Calculated properties

Nb₄CN₃ (Amm2), P-6m2 order by BLYP (remark: doubtful: it includes the strain energy of another functional's geometry) → total-energy difference E − E(ordered Cmm2) -0.879 meV per atom
Al₂In₂P₃Sb (Cmm2), P2 order by PW91 (remark: doubtful: it includes the strain energy of another functional's geometry) → total-energy difference E − E(ordered Cmm2) -0.035 meV per atom
Sc₃In₅N₈ (P4̄2m) by AM05 (remark: doubtful: it includes the strain energy of another functional's geometry) → total-energy difference E − E(ordered Cmm2) 3.445 meV per atom